Simulation summary

With r²SCAN, we obtain for O2RbSc in P63/mmc a calculated density of 4.61 g/cc, an E_compound − E_competing phases of -27 meV atom⁻¹ and a crystal binding energy relative to isolated atoms of 5.55 eV atom⁻¹.
With r2SCAN+rVV10, we obtain for ZrTe3 in P21/m a calculated density of 6.64 g/cc, an E_compound − E_competing phases of -15 meV atom⁻¹, a crystal binding energy relative to isolated atoms of 4.17 eV atom⁻¹ and a N(E_F) of 0.30 per eV per atom. As measured, it has a density of 6970 kg/m³.
With r2SCAN+rVV10, we obtain for GaInMgS4 in I-4 a calculated density of 3.46 g/cc, an E_compound − E_competing phases of 39 meV atom⁻¹ and a crystal binding energy relative to isolated atoms of 3.86 eV atom⁻¹.
Calculations on AsCo in Pnma with r²SCAN yield a calculated density of 8.42 g/cc, a crystal binding energy relative to isolated atoms of 3.99 eV atom⁻¹ and a N(E_F) of 0.353 per eV per atom. Experimentally, it has a density of 8.28 g/cm³ (modderite, calculated from X-ray cell).
With r2SCAN+rVV10, we obtain for BaBiO2Cl in Cmcm a calculated density of 6.38 g/cc, an E_compound − E_competing phases of -61 meV atom⁻¹ and a crystal binding energy relative to isolated atoms of 4.63 eV atom⁻¹.
With r²SCAN, we obtain for Ge2Ni4Sc in P42/mnm a calculated density of 7.64 g/cc, an E_compound − E_competing phases of 24 meV atom⁻¹, a crystal binding energy relative to isolated atoms of 4.83 eV atom⁻¹ and a N(E_F) of 0.89 per eV per atom.
With r²SCAN, we obtain for PdSbO4 in Cmmm a calculated density of 6.98 g/cc, an E_compound − E_competing phases of 34 meV atom⁻¹, a crystal binding energy relative to isolated atoms of 4.02 eV atom⁻¹ and a N(E_F) of 0.19 per eV per atom.
With r2SCAN+U, we obtain for Li7Ni5O24V6 in P-1 a calculated density of 4.18 g/cc, an E_compound − E_competing phases of 17 meV atom⁻¹ and a N(E_F) of 0.14 per eV per atom.